Computed values

freestanding (001) film of orthorhombic TiO₂ (brookite, space group Pbca) with a thickness of 6 cation layers, Miller indices referred to a 9.2 × 5.4 × 5.1 Å cell, 5 HF adsorbed per 50 Å² surface cell on each side by r2SCAN+rVV10 (remark: not checked against measurements) -> change from the bulk in the spacing between cation layers 1 and 2 (counted from the surface, mean of both faces) 0.2 %, change from the bulk in the spacing between cation layers 2 and 3 (counted from the surface, mean of both faces) 0.2 %, change from the bulk in the spacing between cation layers 3 and 4 (counted from the surface, mean of both faces) 0.3 %
gas-phase reaction SiBr → Si + Br by ωB97M-V//PBE0-D3(BJ) -> bond dissociation enthalpy at 298 K 360.1 kJ/mol, Gibbs energy of reaction at 298 K and 1 bar 332 kJ/mol, Gibbs energy of reaction at 500 K and 1 bar 312 kJ/mol, Gibbs energy of reaction at 700 K and 1 bar 292 kJ/mol